First-principles data

L21 Au$_{2}$ScAl, structure optimized with r2SCAN / r²SCAN+SOC + Boltzmann transport with a constant relaxation time (remark: the same calculation in r2SCAN missed its lab check on Hall coefficients for a constant mean free path) / ordinary weak-field Hall coefficient at 295 K (negative if electron-like): -0.286 ×10⁻¹⁰ m³/C
single rhodium adatom on suspended monolayer PtSe$_{2}$ (1T polytype) without defects / HSE06+rVV10 on r²SCAN+rVV10 geometries (remark: the same calculation in r2SCAN+rVV10 missed its lab check; may not be converged) / binding energy (at its deepest site, against the free atom, positive if bound): 2.44 eV / energy relative to the free atom (at the transition state for passing through): -0.90 eV
isolated system of one neutral yttrium atom and one neutral mercury atom, spin treatment: unrestricted, state: lowest found / scalar-relativistic MP2 (remark: unlike r2SCAN's) / net number of unpaired spins (0.4 Å apart): 1 / net number of unpaired spins (2.4 Å apart): 1
zinc-blende GaAs [F-43m], Y on Ga's site, neutral, 1e20 defects/cm³ / HSE06 (partly with r²SCAN force constants) + T-matrix and Boltzmann transport (remark: the same calculation in r2SCAN missed its lab check; from a small supercell, whose images affect the defect strongly) / mean phonon-defect scattering rate from the force-constant change alone (0.5 THz): 0.14 ns⁻¹ / mean phonon-defect scattering rate from the force-constant change alone (1 THz): 3.8 ns⁻¹ / mean phonon-defect scattering rate from the force-constant change alone (1.5 THz): 140 ns⁻¹ / mean phonon-defect scattering rate from the force-constant change alone (2 THz): 110 ns⁻¹ / mean phonon-defect scattering rate from the force-constant change alone (3 THz): 48 ns⁻¹ / mean phonon-defect scattering rate from the force-constant change alone (4 THz): 3.7 ns⁻¹
c-elemental silicon, Se substitutional (Se$_\text{Si}$), global-minimum configuration found for each charge state / DD-r²SCAN / transition level above valence band (+2/+1): 0.43 eV / pressure coefficient of the transition level's height above the valence band (+2/+1): -1 meV/GPa / pressure coefficient of the transition level's depth below the conduction band (+2/+1): -16 meV/GPa [observed: Si (Fd-3m): defect level below the conduction band 0.307 eV (for Se, substitutional double donor, neutral state D0 (0/+))]
amorphous SiO$_{2}$ film surface with an areal OH density of 4.1/nm², reaction Mo(cht)(CO)3 → Mo(cht)(CO)2* + CO (Mo(cht)(CO)3 = tricarbonyl(cycloheptatriene)molybdenum) at a full inhibitor layer of bis(dimethylamino)dimethylsilane (bound by SiMe2(NMe2)2 + H* → SiC4H12N* + C2H7N; 2.1 per nm²), 1.45 nm² supercell, gas pressure 10 Pa / transition-state theory on r²SCAN+rVV10 (remark: not checked against measurements; an unconfirmed saddle; one patch of a glass that a learned potential made; other bonds change too; the slab has a lower form; with estimated vibrations) / log10 of the net rate per site in s⁻¹, ignoring competing reactions (150 °C): -19.4 / log10 of the net rate per site in s⁻¹, ignoring competing reactions (250 °C): -15.9 / log10 of the net rate per site in s⁻¹, ignoring competing reactions (350 °C): -13.5
cubic molybdenum [Im$\bar{3}$m, cubic], Ti substitutional (Ti$_\text{Mo}$) / r2SCAN / relaxation volume (216-site supercell): -0.3 Å³ / distance from the defect atom to the nearest Mo atom: 2.74 Å / Bader charge of the Ti defect atom: 1.21 e
the gas-phase reaction IrCl(PF3)2 → IrCl(PF3) + PF3 / r²SCAN-D4//PBE0-D3(BJ) (remark: not checked against measurements; spin-orbit coupling is treated only roughly) / bond dissociation enthalpy at 298 K: 284.9 kJ/mol
a-InGaZnO$_{4}$ (cooling rate 270 K/ps), Ga atom (with a share of the trapped electrons; neighbours O at 1.91, 1.92 and 1.95 Å; nearest metal Ga at 2.54 Å; 4.11 Å from the defect) at an O vacancy holding one H (charge -1; as H on metal; the missing O was bonded to 1 In, 1 Ga and 2 Zn; nearest metals Ga at 1.9 Å, In at 2.2 Å, Zn at 2.2 Å, Zn at 2.7 Å and Zn at 3.6 Å) / LAK ΔSCF on r²SCAN geometries (remark: not checked against measurements; a learned potential made the glass; it may ionize in a larger cell; metals trap two of the electrons, and in HSE06 such forms are almost never as stable as charge +1; without the cell's charged background, about 0.2 eV higher per unit of positive charge) / core-level Ga 2p binding-energy shift (relative to its element's mean in the defect-free film): -0.96 eV
rutile GeO2, stress-free, space group P42/mnm / PBEsol (remark: not checked against measurements) / lowest zone-center optical phonon (24-atom cell, no LO-TO splitting): 148 cm-1 / highest zone-center optical phonon (24-atom cell, no LO-TO splitting): 815 cm-1
gas-phase oxidative addition Ru(PhEt) + H2 → RuH2(PhEt), PhEt: ethylbenzene / PW6B95-D3(BJ) on a saddle from the learned potential OrbMol-v2 (remark: not checked against measurements; DFT didn't confirm this saddle) / transition-state electronic energy relative to the separated reactants (triplet path, step 1 of 2): -13.5 kJ/mol
HfZrO4 [Pc], N migration by the interstitial mechanism, an ordered alloy, path: the lowest for long-range travel along one line, charge -3 / r2SCAN (remark: a rival form or path lies close; it may have changed its form; not checked against measurements) / migration barrier at -2% biaxial strain in the (001) plane: 1.028 eV
Cl_O defect in a-In-Ga-Zn-O with a cation ratio of In:Ga:Zn = 5:1:6, mean over sites, E$_{F}$ = E$_{CBM}$, vs. ½Cl$_{2}$ and ½O$_{2}$ / DD-PBE0 (remark: a learned potential made the glass; not checked against measurements; the sites that gave a value needn't be typical; some sites trap no further electrons; some of its traps are shallow in r2SCAN, and may ionise in a larger cell) / formation energy (charge -1): 2.98 eV
gas-phase dissociative electron attachment e⁻ + CF3COMe → CF3CO + CH3⁻, parent molecule: 1,1,1-trifluoroacetone / CCSD(T)//ωB97X-D3(BJ) (remark: not checked against measurements) / thermochemical threshold energy at 0 K: 3.74 eV
[TiO(H$_{2}$O)$_{5}$]²⁺ + C$_{6}$H$_{8}$O$_{7}$ = [Ti(C$_{6}$H$_{7}$O$_{7}$)(OH)(H$_{2}$O)$_{3}$]²⁺ + 2 H$_{2}$O (aqueous), ligand, in any protonation state: citrate / PBE0-D3(BJ)/SMD//B3LYP-D4 with no outer waters (remark: not checked against measurements, and ωB97M-V/SMD's mean absolute error on binding constants is 8.1 log units) / log10 of the equilibrium constant at 25 °C: 2.2
cubic boron nitride [F$\bar{4}$3m, cubic], C–vacancy defect pair (C$_\text{B}$–V$_\text{B}$), global-minimum configuration found for each charge state / HSE06 (remark: not checked against measurements) / transition level above valence band (-1/-2): 2.95 eV / pressure coefficient of the transition level's height above the valence band (-1/-2): 6 meV/GPa / pressure coefficient of the transition level's depth below the conduction band (-1/-2): -3 meV/GPa